First-principles data

At the LAK on r2SCAN geometries level, an O atom (bonded to 2 Ga and 1 Zn at 1.84 to 1.91 Å) in non-crystalline InGaZnO4 (defect-free, quenched sample 7) (remark: such values missed their lab check; a learned potential made the glass) shows a ¹⁷O quadrupole coupling constant (C_Q) of 4.05 MHz.